Simulation summary

Task: estimate the PBE result for Cr3NSn (R-3m, #166).
Answer: magnetization M 0.00 μ_B/atom

Task: estimate the PBE result for Co4NbTi (F-43m, #216).
Answer: magnetization M 0.25 μ_B/atom

Task: estimate the WC result for Co3Pt2Ni3 (P4mm).
Answer: magnetization M 0.97 μ_B/atom

Task: estimate the PBE result for La2CoZn8 (P4/mmm).
Answer: magnetization M 0.00 μ_B/atom

Q: What does LDA give for Co2Ni (P4/nmm, #129)?
A: The magnetization M is 1.23 μ_B/atom.

Task: estimate the PBEsol result for CoFeMnNi (Pmmm, #47).
Answer: magnetization M 2.17 μ_B/atom
Measurements on CoFeMnNi (fcc, Fm-3m) find a saturation moment per atom of 0.19 μB (as-cast, not at 0 K).

Task: estimate the r2SCAN result for CdF6KNi (Imma, #74).
Answer: magnetization M 0.00 μ_B/atom

Task: estimate the PBE result for As3Cr2Ni6 (Pmmn, #59).
Answer: magnetization M 0.00 μ_B/atom

Q: What does PBE+U give for Al2C3Eu2Fe15 (R-3m, #166)?
A: The magnetization M is 0.69 μ_B/atom.

Task: estimate the PBE result for caesium hexachlororuthenate(IV) (Fm-3m, #225) (-0.75% uniaxial strain along [001]).
Answer: magnetization M 0.22 μ_B/atom

Q: What does PBEsol give for FeMnPd9Pt (P3m1, #156) (on the lattice of MnFePtNi9)?
A: The magnetization M is 0.65 μ_B/atom.

Q: What does PBE give for RuCo2Cu (Cm) (+1.5% biaxial strain in the (100) plane)?
A: The magnetization M is 0.96 μ_B/atom.